Simulation summary

crystal & system & method & remark & log10 of the rate constant of the reaction from the adsorbed state in s⁻¹ (250 °C) \\
\hline
a-SiO2 with an OH site density of 4.1 sites/nm² & reaction [C7H18NO2Si]* + Ru(tmm)(CO)3 → [C7H18NO2Si]Ru(tmm)(CO)2* + CO (Ru(tmm)(CO)3 = tricarbonyl(trimethylenemethane)ruthenium) at a full inhibitor layer of (3-aminopropyl)triethoxysilane (bound by APTES + H* → SiC7H18NO2* + C2H6O; 1.4 per nm²), less one molecule per cell,, at a gas pressure of 10 Pa, in a 1.45 nm² simulation cell & transition-state theory on HSE06-D3(BJ)//r2SCAN+rVV10 & not checked against measurements; an unconfirmed saddle; one patch of a glass that a learned potential made; the slab has a lower form; with estimated vibrations & -11.7 \\